Computed values

Q: What does DFT (r2SCAN) give for Si3Ge (P-4m2) with Pb on 4.17% of the Si sites (1.5×10²¹ cm⁻³) (ordered alloy, periodic array of neutral dopants, site beside 2 Si and 2 Ge, at the undoped r2SCAN lattice, a competing form, moved to the site beside 4 Si, site symmetry -42m) (remark: not checked against measurements)?
A: The energy relative to the preferred form with site symmetry mm2 is 0.12 eV, the average first-shell distance around lead is 2.573 Å and the displacement of the Pb atom from its ideal lattice site is 0.00 Å.